Task: estimate the r²SCAN result for Na5Eu4Si4O16F (I-4) (at 300 K).
Answer: intragrain lattice thermal conductivity along a for a grain size of 100 nm 0.90 W m-1 K-1, single-grain lattice thermal conductivity κl (b axis, 100 nm grain) 0.90 W m-1 K-1 and c-axis lattice thermal conductivity of a single 100 nm grain 1.1 W m-1 K-1

Task: estimate the r²SCAN result for rhombohedral Ag₂Zn(CO₃)₂ (R3̄) (at T = 300 K).
Answer: intragrain lattice thermal conductivity along a for a grain size of 100 nm 1.3 W m-1 K-1, single-grain lattice thermal conductivity κl (b axis, 100 nm grain) 1.3 W m-1 K-1 and c-axis lattice thermal conductivity of a single 100 nm grain 0.82 W m-1 K-1

Task: estimate the r²SCAN result for trigonal LiPdAlF₆ (P3̄1c) (at T = 600 K).
Answer: intragrain lattice thermal conductivity along a for a grain size of 100 nm 2.7 W m-1 K-1, single-grain lattice thermal conductivity κl (b axis, 100 nm grain) 2.7 W m-1 K-1 and c-axis lattice thermal conductivity of a single 100 nm grain 2.7 W m-1 K-1

Q: What does r2SCAN+rVV10 give for trigonal Ca₃Te₂S (P3̄m1) (at T = 300 K)?
A: The intragrain lattice thermal conductivity along a for a grain size of 100 nm is 3.3 W m-1 K-1, the single-grain lattice thermal conductivity κl (b axis, 100 nm grain) is 3.3 W m-1 K-1 and the c-axis lattice thermal conductivity of a single 100 nm grain is 2.5 W m-1 K-1.

Q: What does r2SCAN+rVV10 give for CdIn2Se4 (I-42m) (at 300 K)?
A: The intragrain lattice thermal conductivity along a for a grain size of 100 nm is 3.1 W m-1 K-1, the single-grain lattice thermal conductivity κl (b axis, 100 nm grain) is 3.1 W m-1 K-1 and the c-axis lattice thermal conductivity of a single 100 nm grain is 1.8 W m-1 K-1.

Q: What does r2SCAN+rVV10 give for orthorhombic Ba₂GeSe₄ (Ama2) (at T = 300 K)?
A: The intragrain lattice thermal conductivity along a for a grain size of 100 nm is 0.45 W m-1 K-1, the single-grain lattice thermal conductivity κl (b axis, 100 nm grain) is 0.43 W m-1 K-1 and the c-axis lattice thermal conductivity of a single 100 nm grain is 0.47 W m-1 K-1.

Q: What does r2SCAN+U give for monoclinic BaFeF₅ (P2₁/c) (at T = 300 K)?
A: The intragrain lattice thermal conductivity along a for a grain size of 100 nm is 1.1 W m-1 K-1, the single-grain lattice thermal conductivity κl (b axis, 100 nm grain) is 1.0 W m-1 K-1 and the c-axis lattice thermal conductivity of a single 100 nm grain is 1.1 W m-1 K-1.

Task: estimate the r²SCAN result for trigonal SrRuTeO₆ (P312) (at T = 600 K).
Answer: intragrain lattice thermal conductivity along a for a grain size of 100 nm 2.6 W m-1 K-1, single-grain lattice thermal conductivity κl (b axis, 100 nm grain) 2.6 W m-1 K-1 and c-axis lattice thermal conductivity of a single 100 nm grain 1.3 W m-1 K-1